DFT results

- Ta9Ni2S6 (space group P-62m), dilute Si solute: r2SCAN meta-GGA (remark: it replaces Ni) enthalpy of solution at saturation 0.42 eV, solute relaxation volume 1.6 Å³ per solute atom
- V5S4 (space group I4/m), dilute Zn solute: r2SCAN meta-GGA (remark: it replaces S) enthalpy of solution at saturation 1.01 eV, solute relaxation volume 0.2 Å³ per solute atom
- Sc8C4N (space group R-3m), dilute Fe solute: r2SCAN meta-GGA (remark: it replaces Sc) enthalpy of solution at saturation 1.22 eV, solute relaxation volume -8.2 Å³ per solute atom, μ_solute -3.0 Bohr magnetons
- orthorhombic dimolybdenum carbide, dilute Se solute: r2SCAN meta-GGA (remark: it replaces C) enthalpy of solution at saturation 4.73 eV, solute relaxation volume 15.4 Å³ per solute atom
- GaMnGe (space group P4/nmm), dilute Ti solute: r2SCAN meta-GGA (remark: it replaces Mn) enthalpy of solution at saturation 0.09 eV, solute relaxation volume 2.9 Å³ per solute atom, μ_solute 0.3 Bohr magnetons
- PtNiSi2 (space group P2_1/m), dilute Bi solute: r2SCAN meta-GGA (remark: it replaces Si) enthalpy of solution at saturation 2.03 eV, solute relaxation volume 13.8 Å³ per solute atom
- Mo15S19 (space group P63/m), dilute Mn solute: r2SCAN meta-GGA (remark: it replaces S) enthalpy of solution at saturation 0.68 eV, solute relaxation volume -0.9 Å³ per solute atom, μ_solute 4.2 Bohr magnetons
- CuZrSiAs (space group P4/nmm), dilute Nb solute: r2SCAN meta-GGA (remark: it replaces Zr) enthalpy of solution at saturation 0.64 eV, solute relaxation volume -4.7 Å³ per solute atom
- cubic Laves phase Co2Ta, dilute Sr solute: r2SCAN meta-GGA (remark: it replaces Ta) enthalpy of solution at saturation 3.33 eV, solute relaxation volume 9.0 Å³ per solute atom, μ_solute -0.1 Bohr magnetons
- zirconium monotelluride (space group P-6m2), dilute Sn solute: r2SCAN meta-GGA (remark: it replaces Te) enthalpy of solution at saturation 0.71 eV, solute relaxation volume 1.7 Å³ per solute atom
- Ni2YSi (space group Pnma), dilute Rh solute: r2SCAN meta-GGA (remark: it replaces Ni) enthalpy of solution at saturation 0.22 eV, solute relaxation volume 4.0 Å³ per solute atom
- In2AuCa (space group Cmcm), dilute Zr solute: r2SCAN meta-GGA (remark: it replaces Ca) enthalpy of solution at saturation 0.98 eV, solute relaxation volume -11.8 Å³ per solute atom
- MnAl12 (space group Im-3), dilute Te solute: r2SCAN meta-GGA (remark: it replaces Al) enthalpy of solution at saturation 2.25 eV, solute relaxation volume 13.1 Å³ per solute atom
- Ca3Ag8 (space group Im-3m), dilute Ga solute: r2SCAN meta-GGA (remark: it replaces Ag) enthalpy of solution at saturation 0.21 eV, solute relaxation volume -3.6 Å³ per solute atom
- Ir3Se8 (space group R-3), dilute N solute on Se's site: r2SCAN meta-GGA enthalpy of solution at saturation 2.74 eV, solute relaxation volume -11.0 Å³ per solute atom
- ThCr2Si2-type Ru2BaAs2, dilute V solute: r2SCAN meta-GGA (remark: it replaces Ru) enthalpy of solution at saturation 0.58 eV, solute relaxation volume 1.4 Å³ per solute atom, μ_solute 1.9 Bohr magnetons
- Ga2CoZr6 (space group P-62m), dilute Ge solute: r2SCAN meta-GGA (remark: it replaces Ga) enthalpy of solution at saturation 0.23 eV, solute relaxation volume -1.3 Å³ per solute atom
- Cu6Sn5 (space group C2/c), dilute Se solute: r2SCAN meta-GGA (remark: it replaces Sn) enthalpy of solution at saturation 0.92 eV, solute relaxation volume -1.3 Å³ per solute atom
- RuCo (space group Pmma), dilute Sn solute: r2SCAN meta-GGA (remark: it replaces Ru) enthalpy of solution at saturation 0.60 eV, solute relaxation volume 6.1 Å³ per solute atom
- Ti3AlN4 (space group Pm-3m), dilute O_N defect: r2SCAN meta-GGA enthalpy of solution at saturation 0.69 eV, solute relaxation volume 1.0 Å³ per solute atom
- Ti4CN3 (space group Pm-3m), dilute Y_Ti defect: r2SCAN meta-GGA enthalpy of solution at saturation 1.22 eV, solute relaxation volume 9.5 Å³ per solute atom
- Ga3Zr2 (space group Fdd2), dilute Si solute: r2SCAN meta-GGA (remark: it replaces Ga) enthalpy of solution at saturation 0.34 eV, solute relaxation volume -2.8 Å³ per solute atom
- FeCo2Si (space group Fm-3m), dilute B_Si defect: r2SCAN meta-GGA enthalpy of solution at saturation 1.26 eV, solute relaxation volume -6.0 Å³ per solute atom
- ordered TiGe1.5Si0.5 (space group C222_1), dilute Ta solute: r2SCAN meta-GGA (remark: it replaces Ti) enthalpy of solution at saturation 0.00 eV, solute relaxation volume 0.5 Å³ per solute atom